Computed values

HSE06 (partly with r2SCAN force constants) + T-matrix and Boltzmann transport predicts that N on O's site in ZnInGaO4 (space group R3m) (ordered model, (3 Ga + 1 Zn)-coordinated O site, charge -1, no free-carrier scattering, 1e20 defects/cm³) (remark: the same calculation in r2SCAN missed its lab check on dopants that give free carriers; the defect's scattering is probably a little low; the real, disordered material conducts heat much less well) has an average inverse phonon lifetime due to defects at 1.5 THz of 0.45 ns⁻¹.